Simulation summary

r2SCAN meta-GGA predicts that a defect pair of substitutional lanthanum on the zirconium site and substitutional nitrogen on the oxygen site in ordered Hf0.5Zr0.5O2 in Pc (polar orthorhombic phase, alternating Hf/Zr (001) layers, charge state 0, O site coordinated by 2 Zr (2.04–2.16 Å) and 1 Hf (2.13 Å)) has a Bader atomic charge at a single O site (distance to defect centre: 2.5 Å) of -1.31 e, a Bader atomic charge at a single O site (distance to defect centre: 2.6 Å) of -1.34 e, a Bader atomic charge at a single Zr site (distance to defect centre: 2.7 Å) of 2.61 e, a Bader atomic charge at a single O site (distance to defect centre: 2.7 Å) of -1.30 e, a Bader atomic charge at a single Hf site (distance to defect centre: 2.7 Å) of 2.58 e and a Bader atomic charge at a single O site (distance to defect centre: 2.8 Å) of -0.98 e.
PBEsol on r²SCAN geometries gives B on Ti's site in amorphous TiB2 (mean over sites) (remark: not checked against measurements; a learned potential made the glass; some hops don't start from their lowest state; some hops end in hardly any well; sites were chosen for an easy hop of the host's atom) a vacancy-mediated migration barrier into an adjacent Ti vacancy of 0.72 eV.
HSE06 ΔSCF on r²SCAN geometries predicts that a Ga atom (with a share of the trapped electrons; neighbours O at 1.81, 1.93 and 1.99 Å; nearest metal Ga at 2.66 Å; 1.48 Å from the defect) at an O vacancy (charge 0; the missing O was bonded to 2 Ga and 1 Zn; nearest metals Ga at 1.5 Å, Ga at 1.5 Å, Zn at 2.0 Å, Ga at 2.9 Å and Zn at 3.5 Å) in a-InGaZnO (In:Ga:Zn = 1:3:2) (remark: not checked against measurements; a learned potential made the glass) has a Ga 2p BE shift vs. mean Ga BE of the defect-free film of 0.00 eV.
optB88-vdW//rev-vdW-DF2 gives the cleavage of one H atom from adsorbed SiH3N(CH3)2 to form SiH2N(CH3)2* and H* on the Sc/Si termination of ScSi(010) (axes chosen so that c < a < b) (remark: the same calculation in rev-vdW-DF2 missed its lab check; no saddle, as the path falls straight to the products) a barrier along the proposed path, relative to the adsorbed reactant of 0.02 eV and an apparent barrier along the proposed path, referenced to the gas-phase reactant of -1.71 eV.
transition-state theory on RPBE//r²SCAN+rVV10 gives the etch step Cl2(g) → Cl (on a further Si) + Cl (on its neighbour Si), with the surface's Si-Si and Si-Si parted, and Si-H formed (the first reaction of Cl2 near the Si-Si back bond of (*Si)3SiH) on Si(111) with a full layer of H, one on each top Si atom (simulation cell with a 1.15 nm² cross-section parallel to the surface) (remark: r2SCAN+rVV10 missed its lab check on barriers; another bond may react more easily) a log10 of the rate per vacant site in s⁻¹ for barrier crossing from the gas phase, 1 Torr and 25 °C of -11.3, a log10 of the rate per vacant site in s⁻¹ for barrier crossing from the gas phase, 1 Torr and 250 °C of -5.4 and a log10 of the rate per vacant site in s⁻¹ for barrier crossing from the gas phase, 1 Torr and 600 °C of -2.2.
LDA + Landauer transport predicts that Mn_Al at the Σ5(210)[001] STGB in NiAl (CsCl structure) (solute coverage 2.73 atoms/nm²) (remark: the same calculation in r2SCAN missed its lab check on pure metals' clean boundaries; what a magnetic solute adds depends strongly on the functional; may not be converged) has a Δγ_GB (specific resistance change from the clean GB) of 0.148 fΩ m², a specific resistance of 0.921 fΩ m², an electron reflection coefficient R (mean) of 48.6 % and a Landauer conductance divided by cross-sectional area of 0.5271 ×10¹⁵ S/m².
RPBE//rev-vdW-DF2 predicts that H2O2 adsorbed on Rh(111) precovered with 1.3 hfac per nm² (1.57 nm² cell, hfac: hexafluoroacetylacetonate) (remark: the same calculation in rev-vdW-DF2 missed its lab check on clean surfaces; an adsorbed state may be short-lived) has an E_ads (negative if bound) of -0.32 eV.
rev-vdW-DF2 predicts that the elementary step Si2H6* → SiH3SiH2* + H* on the Si termination of NbSi2(10-12) at 16.3 nm⁻² F precoverage (1.53 nm² of surface per periodic cell) (remark: this method missed its lab check on clean surfaces' barriers; the surface itself rearranges; it may split as it lands; the layer has a lower arrangement that the search missed; the layer rearranges into a higher form than its reference, and a lower one may exist; may include a further rebuilding of the surface) has an activation energy (E_a) relative to the adsorbed reactant state of 1.56 eV.
DFT (PBEsol) predicts that the band of the bend of OH bonded to Si (one mode per cell) at the reacting site after the step O-H* + Hf(NEt2)4 → O-Hf(NEt2)3* + HNEt2 on SiO2(101) (α-cristobalite, 4.9 single silanols/nm²) (cell covering 1.6 square nanometres) (remark: not checked against measurements; the product may have lower forms) has an IR band intensity per simulation cell (electric field along the surface normal) of 19 km/mol.
rev-vdW-DF2 gives H2O2 adsorbed on an Ir(111) slab already carrying 2.5 Me-amd per nm² (1.61 nm² cell, Me-amd: N,N'-dimethylacetamidinate) (remark: this method missed its lab check on clean surfaces) an E_ads (negative if bound) of -0.87 eV.
ωB97M-V//ωB97X-D3(BJ) predicts that gaseous W(CO)4(thf) (name: tetracarbonyl(tetrahydrofuran)tungsten) (remark: not checked against measurements; far from the other functionals) has an AIE of 6.79 eV.
r2SCAN meta-GGA gives a hydroxyl's H at interstitial H (charge +1) in low-density a-InGaZnO4 model with ρ = 5.24 g·cm⁻³ (remark: such values missed their lab check, which had only other elements; a learned potential made the glass; some sites aren't minima in HSE06; some sites include a lasting rearrangement of the glass) an absolute ²H quadrupole coupling constant C_Q, averaged over 36 sites of 0.265 MHz, a ²H quadrupole coupling e²qQ/h (C_Q), smallest magnitude among 36 sites of 0.183 MHz, a largest absolute ²H quadrupole coupling constant C_Q among 36 sites of 0.304 MHz and a 1σ variation over 36 sites in the unsigned ²H NMR quadrupolar coupling C_Q of 0.032 MHz.
TASK predicts that oxygen-vacancy–hydrogen complex near the amorphous HfO2/amorphous SiO2 interface (model no. 2) (distance from interface 1 into the amorphous HfO2: 1.0 Å) (remark: one site in one model; the passivant doesn't stay bonded at the defect; a nearby site is lower; a lower state of another sort isn't counted; its depth differs with its charge; the same calculation in HSE06 missed its lab check) has a trap energy E_T − E_V for the +3/+1 transition, with respect to the a-HfO2 valence band of 2.26 eV.
r²SCAN+rVV10 gives wurtzite-type GaN with beryllium substituted on 25% and hafnium on 25% of the cation sites (0 GPa, one Ga24Be12Hf12N48 quasirandom supercell, spatially uniform +P to −P switching through P6_3/mmc) (remark: this method missed its lab check; real films switch at far lower fields) an intrinsic coercive field from the maximum slope of the switching path, forward of 23.6 MV/cm and an intrinsic coercive field from the maximum slope of the switching path, backward of 20.3 MV/cm.
r²SCAN-D4//ωB97X-D3(BJ) gives the vapor-phase conversion of RhF6 and Al(C2H5)3 into Rh(C2H5)F5 and Al(C2H5)2F by exchange of ligands (remark: not checked against measurements; a species has a lower, rearranged form; a species is a high-lying quartet, not what would really form) a ΔH_r(T = 298 K) of -266.9 kJ/mol.
harmonic transition-state theory on r²SCAN+rVV10//rev-vdW-DF2 gives the reaction SiH3CH3* → CH3* + SiH3* on Si-terminated tetragonal WSi2(112) precovered with 4.8 CH3 per nm² (1.24 nm² of surface per periodic cell) (remark: the same calculation in rev-vdW-DF2 missed its lab check on clean surfaces' barriers; the surface itself rearranges; the layer rearranges into a higher form than its reference, and a lower one may exist; DFT didn't follow the whole path; further bonds break past the saddle) a log10 k_fwd (s⁻¹) at 200 °C of -7.2, a log10 k_fwd (s⁻¹) at 300 °C of -4.1, a log10 k_fwd (s⁻¹) at 400 °C of -2.0, a log10 of the reverse reaction rate per site in s⁻¹ at unit coverages and 300 °C of 5.3 and a log10 γ (reaction probability per gas-phase collision with the surface, no blocking by the layer, 300 °C) of -17.4.